Simulation summary

Q: What does ωB97X-D3(BJ) give for gaseous TiH2F⁺ (triplet, rearranged, cation of: fluorodihydridotitanium)?
A: The net Hirshfeld charge on the Ti atom is 1.03 e, the Hirshfeld charge per H atom is 0.10 e, the net Hirshfeld charge on the F atom is -0.22 e, the Ti Hirshfeld spin population is 1.92, the Hirshfeld spin density on each hydrogen atom is 0.03 and the F Hirshfeld spin population is 0.02.

Q: What does r2SCAN+rVV10 give for the reaction HfCp(NMe2)3 → Hf(C5H5)(NMe2)2* + NMe2* (HfCp(NMe2)3 = (cyclopentadienyl)tris(dimethylamido)hafnium) at a full inhibitor layer of 1-octanethiol (bound by OctSH → C8H17S* + ½ H2; 6.1 per nm²) on clean Cu(111) surface (1.48 nm² surface unit cell) (remark: not checked against measurements; a surface atom is drawn up, over an unknown barrier; from a constrained structure, not a true saddle; its electronic state is in doubt)?
A: The apparent activation energy relative to the separated reactants is 4.24 eV, the activation energy from the adsorbed state is 4.72 eV and the ΔETS, inhibited minus uninhibited surface, each at its best site is 5.02 eV.

Q: What does HSE06 at r2SCAN's lattice give for the complex formed by a H interstitial and an O interstitial in Si (charge +1, Cs symmetry, local vibrational mode: the 2nd highest of 4, shared by the defect's O and H)?
A: The vibrational wavenumber in the harmonic approximation using a cell with 64 sites and a single k point is 1132 cm⁻¹.

Q: What does transition-state theory on r2SCAN+rVV10 give for H2 adsorbed on O-precovered Ru(0001) (θ = 0.25 ML, hcp hollows, 2×2 structure) (1.01 nm² surface unit cell) (remark: not checked against measurements)?
A: The activation energy for molecular desorption from the Arrhenius equation at 250 °C is 0.63 eV, the log10(A_des / s⁻¹) for molecular desorption at 250 °C is 14.8, the 150 °C rate constant for desorption as the intact molecule, as log10(k/s⁻¹) is 7.3, the 250 °C rate constant for desorption as the intact molecule, as log10(k/s⁻¹) is 8.7, the 350 °C rate constant for desorption as the intact molecule, as log10(k/s⁻¹) is 9.7 and the 450 °C rate constant for desorption as the intact molecule, as log10(k/s⁻¹) is 10.4.